PBEsol0 run on sulfur (P3221), shear strain of +1.2% between the [1-100] and [11-20] directions finished: calculated minimum direct energy gap = 4.176 eV
HSE06 run on GeBi2Te4 (R-3m) finished: calculated minimum direct energy gap = 1.054 eV; vs measured: band gap = 0.18 eV